PET-OMat-S (machine-learned potential) predicts that As$_{2}$GaIn$_{2}$P$_{5}$ (space group R3m, #160) has an elastic stiffness constant C$_{44}$ of 27.83 GPa, a Poisson's ratio from the Hill-averaged bulk and shear moduli of 0.331, a longitudinal acoustic velocity (polycrystalline average) of 4.404 km/s, a shear sound speed (polycrystalline) of 2.213 km/s and a θ$_{D}$ from elastic constants of 256.3 K.
SCAN gives TeY (space group P$\bar{6}$m2, #187) (on the lattice of ZrTe) a mean density of states in a window of roughly ±0.2 eV centred on E$_{F}$ of 1.169 states/eV per atom and a Fermi-surface average of v$_{F}$ of 3.005 10⁵ m/s.
DFT-PBEsol gives NbP (space group I4$_{1}$md, #109) (+1% biaxial strain in the (001) plane) a softest optical mode frequency at q = 0 (negative if unstable) of 180.4 cm⁻¹.
AM05 predicts that HgPbS$_{2}$ (space group R$\bar{3}$m, #166) has a V/N of 23.0 Å^3/atom.
DFT-r2SCAN predicts that YLuO3 (space group P3m1) (+0.8% uniaxial strain along [0001]) has a strain energy of 0.317 meV atom⁻¹ and a uniaxial normal stress (compression negative) of 1.118 GPa.
DFT-PBEsol gives HfO$_{6}$Sr$_{2}$Zr (space group P4/mmm, #123) a theoretical band-gap energy of 3.40 eV.
DFT-PBEsol predicts that Cr$_{2}$FN (space group R$\bar{3}$m, #166) (on the lattice of Fe2NF) (remark: doubtful) has a nearest-neighbor distance averaged over all atoms of 1.886 angstrom and a mean bond length between the Cr site and its 4 nearest neighbours of 1.906 angstrom.
DFT-PBEsol predicts that Mn3SnC (space group Pm-3m) (-2.4% biaxial strain in the (111) plane) (remark: doubtful) has a strain energy of 18.64 meV atom⁻¹.